optB88-vdW gives the neutral Zn_Ti defect in Pd4Ti4Zn in I4/mmm (27-atom simulation cell) a density of states within about 0.4 eV of the Fermi level of 0.941 states/eV per atom.
rVV10 gives Mo2S2SeTe in Pm a hole mass (harmonic mean over directions) of 1.111 m_e, a shear modulus (Hill average) of 28.37 GPa, a Young's modulus (Hill average) of 71.22 GPa and a Poisson's ratio (Hill average) of 0.255.
GGA-PBEsol predicts that a two-dimensional crystal of AlGaSe3 has a lattice constant a of 3.678 Å, a lattice constant b of 12.79 Å and a height between the outermost atoms of 8.593 Å.
rVV10 predicts that the Ti_Bi defect in Bi2GeTe4 in R-3m (sublattice concentration 1/8) has a substitution energy of -0.44 eV.
HSE gives the (110) surface plane of Ga2MoTi3 in P4/mmm (6.8 Å slab) a calculated band gap of 0.00 eV.
GGA-PBEsol gives BiIn3Sn in P21/m a shortest distance between two atoms of 3.126 Å.
WC predicts that the (110) surface of SrCaAuAg in F-43m (10.5 Å film) (remark: doubtful: it includes the strain energy of another functional's geometry) has a surface energy of 0.58 J/m².
OFR2 predicts that the Re_Ag defect in L1₂-ordered AgPt3 (sublattice concentration 1/8) has a substitution energy of -0.52 eV.
r²SCAN predicts that the (11-20) surface plane of Co3IrNi2 in P3m1 (5.1 Å slab) has a net moment of 1.36 μB per atom.
r²SCAN gives the (110) surface plane of monoclinic zirconia (3.6 Å slab) an ionization potential of 6.71 eV.
DFT-LDA predicts that the (001) surface plane of CrIr4 in I4/m (9.4 Å slab) (remark: doubtful: it includes the strain energy of another functional's geometry) has a surface energy of 4.00 J/m².
SevenNet-l3i5 (machine-learned potential) predicts that Pt5Ti4Zn in P4/mmm has an energy of formation of -0.84 eV per atom.
HSE predicts that Mg6O7Zn in I4/mmm has a calculated widest gap near the Fermi level of 4.754 eV and a calculated gap between filled and empty levels of 4.754 eV.
mBEEF gives the O_Cl defect (3-fold site) in alpha-Cl3NY2 (sublattice concentration 1/12) (remark: doubtful: it includes the strain energy of another functional's geometry) a substitution energy of 0.67 eV.
HSEsol predicts that the (010) surface plane of C3CrTaZr in Imm2 (6.7 Å slab) has a work function of 4.10 eV.
HSE predicts that NiSc6Zn5 in Cmmm has a density of states within about 0.4 eV of the Fermi level of 0.505 states/eV per atom.